DFT results

CaMgTi2O6 in R3
functional: DFT-r2SCAN
distance to the next valence band: 0.05 eV

Co2OF3 in C2/m
functional: r2SCAN+U shifted to the HSE06 gap
refractive index at 589 nm (along b): 2.16
refractive index at 589 nm (at 10° from c): 2.56
refractive index at 589 nm (nearly perpendicular to the bc plane): 2.67

Pd4Au5In in P-1
functional: DFT-r2SCAN
mean Bader basin volume (Pd): 15.8 Å³
mean Bader basin volume (Au): 17.8 Å³
mean Bader basin volume (In): 14.5 Å³

ErYO2Te in P21/m
functional: DFT-HSE06
remark: 4f levels left out
calculated least direct gap: 3.18 eV
calculated band gap with spin-orbit coupling: 2.50 eV
calculated least direct gap with spin-orbit coupling: 3.10 eV